{"compound": "Sr2Cd2SiGe", "space_group": "P4mm", "method": "GGA-PBEsol", "C33 [GPa]": 81.72, "C44 [GPa]": 29.92, "ν_VRH": 0.239, "v_L (polycrystal) [km s⁻¹]": 4.002, "transverse elastic wave velocity in the polycrystal [km s⁻¹]": 2.344, "Debye temperature derived from elastic moduli [K]": 264.2}
{"compound": "Cr3MnSn2", "space_group": "P4mm", "method": "GGA-PBEsol", "C33 [GPa]": 261.6, "C44 [GPa]": 97.85, "ν_VRH": 0.312, "v_L (polycrystal) [km s⁻¹]": 5.839, "transverse elastic wave velocity in the polycrystal [km s⁻¹]": 3.052, "Debye temperature derived from elastic moduli [K]": 423.9}
{"compound": "InSnTe3", "space_group": "P-31m", "method": "DFT-LDA", "C33 [GPa]": 27.47, "C44 [GPa]": 4.40, "ν_VRH": 0.314}
{"compound": "V3Mo2", "space_group": "R-3m", "method": "HSE", "C33 [GPa]": 292.6, "C44 [GPa]": 112.2, "ν_VRH": 0.339, "v_L (polycrystal) [km s⁻¹]": 6.527, "transverse elastic wave velocity in the polycrystal [km s⁻¹]": 3.221, "Debye temperature derived from elastic moduli [K]": 447.7}
{"compound": "MoSeTe", "space_group": "R3m", "method": "vdW-DF-cx", "C33 [GPa]": 49.19, "C44 [GPa]": 22.27, "ν_VRH": 0.205}
{"compound": "Ca2Ir3Si", "space_group": "R-3m", "method": "HSE", "C33 [GPa]": 257.8, "C44 [GPa]": 45.16, "ν_VRH": 0.316, "v_L (polycrystal) [km s⁻¹]": 4.749, "transverse elastic wave velocity in the polycrystal [km s⁻¹]": 2.464, "Debye temperature derived from elastic moduli [K]": 318.6}
{"compound": "Zn3S2Te", "space_group": "P63mc", "method": "GGA-PBEsol", "C33 [GPa]": 126.0, "C44 [GPa]": 24.54, "ν_VRH": 0.302, "v_L (polycrystal) [km s⁻¹]": 4.622, "transverse elastic wave velocity in the polycrystal [km s⁻¹]": 2.461, "Debye temperature derived from elastic moduli [K]": 292.4}
{"compound": "Hf2VMo2", "space_group": "R-3m", "method": "HSE", "C33 [GPa]": 258.4, "C44 [GPa]": 47.87, "ν_VRH": 0.373, "v_L (polycrystal) [km s⁻¹]": 4.380, "transverse elastic wave velocity in the polycrystal [km s⁻¹]": 1.969, "Debye temperature derived from elastic moduli [K]": 255.3}
{"compound": "HfZr2Al", "space_group": "P4/mmm", "method": "GGA-PBEsol", "C33 [GPa]": 164.2, "C44 [GPa]": 86.09, "direction-averaged Drude plasma frequency [eV]": 3.757, "in-plane Drude plasma frequency [eV]": 3.860, "Drude plasma energy ħω_p along the c axis [eV]": 3.542, "ρ_0λ averaged over transport directions [10⁻¹⁶ Ω m²]": 14.46}
{"compound": "Ti2ZrAl5", "space_group": "I4/mmm", "method": "GGA-PBEsol", "C33 [GPa]": 210.2, "C44 [GPa]": 103.0, "ν_VRH": 0.205, "v_L (polycrystal) [km s⁻¹]": 7.449, "transverse elastic wave velocity in the polycrystal [km s⁻¹]": 4.536, "Debye temperature derived from elastic moduli [K]": 587.4}
{"compound": "SrZn2AlSi", "space_group": "I4mm", "method": "GGA-PBEsol", "C33 [GPa]": 135.3, "C44 [GPa]": 58.05, "direction-averaged Drude plasma frequency [eV]": 4.525, "in-plane Drude plasma frequency [eV]": 5.096, "Drude plasma energy ħω_p along the c axis [eV]": 3.079, "ρ_0λ averaged over transport directions [10⁻¹⁶ Ω m²]": 20.82}
{"compound": "InTlS2", "space_group": "I4/mcm", "method": "GGA-PBEsol", "C33 [GPa]": 60.75, "C44 [GPa]": 13.91, "ν_VRH": 0.230, "v_L (polycrystal) [km s⁻¹]": 2.830, "transverse elastic wave velocity in the polycrystal [km s⁻¹]": 1.676, "Debye temperature derived from elastic moduli [K]": 188.5}
{"compound": "Sc2P", "space_group": "P4/nmm", "method": "HSE", "C33 [GPa]": 248.7, "C44 [GPa]": 72.54, "ν_VRH": 0.203, "v_L (polycrystal) [km s⁻¹]": 7.406, "transverse elastic wave velocity in the polycrystal [km s⁻¹]": 4.521, "Debye temperature derived from elastic moduli [K]": 562.7}
{"compound": "SrAg2PbCl6", "space_group": "R-3", "method": "GGA-PBEsol", "C33 [GPa]": 34.33, "C44 [GPa]": 9.14, "ν_VRH": 0.368, "v_L (polycrystal) [km s⁻¹]": 2.838, "transverse elastic wave velocity in the polycrystal [km s⁻¹]": 1.298, "Debye temperature derived from elastic moduli [K]": 143.1}
{"compound": "ZrCu2Ga", "space_group": "P6_3/mmc", "method": "GGA-PBEsol", "C33 [GPa]": 232.0, "C44 [GPa]": 66.93, "ν_VRH": 0.303, "v_L (polycrystal) [km s⁻¹]": 5.360, "transverse elastic wave velocity in the polycrystal [km s⁻¹]": 2.851, "Debye temperature derived from elastic moduli [K]": 385.9}
{"compound": "HfTaCu", "space_group": "P4/nmm", "method": "GGA-PBEsol", "C33 [GPa]": 233.3, "C44 [GPa]": 74.66, "ν_VRH": 0.322, "v_L (polycrystal) [km s⁻¹]": 4.167, "transverse elastic wave velocity in the polycrystal [km s⁻¹]": 2.135, "Debye temperature derived from elastic moduli [K]": 278.2}
{"compound": "Mg4IrPtAl2", "space_group": "P-6m2", "method": "GGA-PBEsol", "C33 [GPa]": 122.5, "C44 [GPa]": 49.60, "ν_VRH": 0.292, "v_L (polycrystal) [km s⁻¹]": 5.011, "transverse elastic wave velocity in the polycrystal [km s⁻¹]": 2.718, "Debye temperature derived from elastic moduli [K]": 348.0}
{"compound": "YCu2Ga2", "space_group": "I4/mmm", "method": "GGA-PBEsol", "C33 [GPa]": 134.5, "C44 [GPa]": 56.59, "direction-averaged Drude plasma frequency [eV]": 6.251, "in-plane Drude plasma frequency [eV]": 6.598, "Drude plasma energy ħω_p along the c axis [eV]": 5.493, "ρ_0λ averaged over transport directions [10⁻¹⁶ Ω m²]": 9.789}
{"compound": "WMoCrC3", "space_group": "P-6", "method": "GGA-PBEsol", "C33 [GPa]": 899.1, "C44 [GPa]": 285.7, "ν_VRH": 0.216, "v_L (polycrystal) [km s⁻¹]": 8.236, "transverse elastic wave velocity in the polycrystal [km s⁻¹]": 4.957, "Debye temperature derived from elastic moduli [K]": 769.2}
{"compound": "AgCd2AlS4", "space_group": "I-42m", "method": "GGA-PBEsol", "C33 [GPa]": 79.17, "C44 [GPa]": 26.64, "ν_VRH": 0.368, "v_L (polycrystal) [km s⁻¹]": 4.551, "transverse elastic wave velocity in the polycrystal [km s⁻¹]": 2.079, "Debye temperature derived from elastic moduli [K]": 246.6}
{"compound": "SrPt3Ga2", "space_group": "P6/mmm", "method": "rev-vdW-DF2", "C33 [GPa]": 263.5, "C44 [GPa]": 55.59, "ν_VRH": 0.291, "v_L (polycrystal) [km s⁻¹]": 4.269, "transverse elastic wave velocity in the polycrystal [km s⁻¹]": 2.319, "Debye temperature derived from elastic moduli [K]": 290.2}
{"compound": "NaLa2TaO6", "space_group": "R3", "method": "GGA-PBEsol", "C33 [GPa]": 73.54, "C44 [GPa]": 45.57, "ν_VRH": 0.229, "v_L (polycrystal) [km s⁻¹]": 4.384, "transverse elastic wave velocity in the polycrystal [km s⁻¹]": 2.599, "Debye temperature derived from elastic moduli [K]": 355.3}
{"compound": "Pt2CuAl3", "space_group": "P-3m1", "method": "r²SCAN", "C33 [GPa]": 304.8, "C44 [GPa]": 55.41, "ν_VRH": 0.349, "v_L (polycrystal) [km s⁻¹]": 4.918, "transverse elastic wave velocity in the polycrystal [km s⁻¹]": 2.368, "Debye temperature derived from elastic moduli [K]": 329.3}
{"compound": "CdTiTeO6", "space_group": "P312", "method": "GGA-PBEsol", "C33 [GPa]": 132.6, "C44 [GPa]": 33.98, "ν_VRH": 0.330, "v_L (polycrystal) [km s⁻¹]": 5.670, "transverse elastic wave velocity in the polycrystal [km s⁻¹]": 2.855, "Debye temperature derived from elastic moduli [K]": 413.1}
{"compound": "HfTaNbRu3", "space_group": "P4mm", "method": "GGA-PBEsol", "C33 [GPa]": 302.8, "C44 [GPa]": 84.39, "direction-averaged Drude plasma frequency [eV]": 4.504, "in-plane Drude plasma frequency [eV]": 4.389, "Drude plasma energy ħω_p along the c axis [eV]": 4.724, "ρ_0λ averaged over transport directions [10⁻¹⁶ Ω m²]": 9.885}
{"compound": "Pb5SnTe6", "space_group": "P-3m1", "method": "GGA-PBEsol", "C33 [GPa]": 65.77, "C44 [GPa]": 46.13, "ν_VRH": 0.244, "v_L (polycrystal) [km s⁻¹]": 3.198, "transverse elastic wave velocity in the polycrystal [km s⁻¹]": 1.860, "Debye temperature derived from elastic moduli [K]": 191.4}
{"compound": "ScNb2Si2", "space_group": "P4/mbm", "method": "GGA-PBEsol", "C33 [GPa]": 291.5, "C44 [GPa]": 134.9, "ν_VRH": 0.210, "v_L (polycrystal) [km s⁻¹]": 7.453, "transverse elastic wave velocity in the polycrystal [km s⁻¹]": 4.515, "Debye temperature derived from elastic moduli [K]": 588.1}
{"compound": "TiTaGaC", "space_group": "P-3m1", "method": "GGA-PBEsol", "C33 [GPa]": 307.0, "C44 [GPa]": 133.6, "ν_VRH": 0.220, "v_L (polycrystal) [km s⁻¹]": 6.031, "transverse elastic wave velocity in the polycrystal [km s⁻¹]": 3.612, "Debye temperature derived from elastic moduli [K]": 497.6}
{"compound": "SrMgNI", "space_group": "P-3m1", "method": "GGA-PBEsol", "C33 [GPa]": 108.1, "C44 [GPa]": 22.22, "ν_VRH": 0.286, "v_L (polycrystal) [km s⁻¹]": 4.378, "transverse elastic wave velocity in the polycrystal [km s⁻¹]": 2.395, "Debye temperature derived from elastic moduli [K]": 286.3}
{"compound": "Cu2AuSbSe4", "space_group": "I-42m", "method": "GGA-PBEsol", "C33 [GPa]": 81.20, "C44 [GPa]": 24.06, "maximum zone-centre vibrational frequency of the computational cell [cm^-1]": 201.8, "ν_VRH": 0.384, "v_L (polycrystal) [km s⁻¹]": 3.667, "transverse elastic wave velocity in the polycrystal [km s⁻¹]": 1.591}
{"compound": "BaRhGa", "space_group": "P4/nmm", "method": "HSE", "C33 [GPa]": 12.14, "C44 [GPa]": 11.68, "ν_VRH": 0.181, "v_L (polycrystal) [km s⁻¹]": 2.734, "transverse elastic wave velocity in the polycrystal [km s⁻¹]": 1.706, "Debye temperature derived from elastic moduli [K]": 184.8}
{"compound": "Ta4Mo", "space_group": "R-3m", "method": "GGA-PBEsol", "C33 [GPa]": 333.6, "C44 [GPa]": 78.60, "direction-averaged Drude plasma frequency [eV]": 6.516, "in-plane Drude plasma frequency [eV]": 6.660, "Drude plasma energy ħω_p along the c axis [eV]": 6.217, "ρ_0λ averaged over transport directions [10⁻¹⁶ Ω m²]": 6.223}